Computed values

the reaction CH3OH* → CH3O* + H* on Mo(110) precovered with 10.7 O per nm², 1.12 nm² cell by harmonic transition-state theory on optB88-vdW//rev-vdW-DF2 (remark: the same calculation in rev-vdW-DF2 missed its lab check on clean surfaces' barriers; the layer rearranges into a lower form than its reference; the layer has a lower arrangement that the search missed) => log10 of the backward rate constant in site⁻¹ s⁻¹ at 300 °C and unit coverages -3.4